Calculated properties

| Compound | Space group | Functional | Calculated energy gap [eV] |
|---|---|---|---|
| La2Y2O4I3Br | I4mm | GW (G₀W₀@HSE06) | 5.67 |